DFT results

At the HSE06 on r²SCAN geometries level, an O atom (bonded to 2 In and 2 Ga; 3.20 Å from the defect) at interstitial H (charge -1; as H on metal; nearest metals Zn at 1.7 Å, Ga at 1.8 Å, Zn at 2.2 Å, Ga at 2.9 Å and Ga at 3.1 Å) in amorphous InGaZnO4 with a low mass density of 5.53 g cm⁻³ (remark: such values missed their lab check; a learned potential made the glass; usually not the lowest form at this charge) shows a C_Q(¹⁷O) of 3.09 MHz.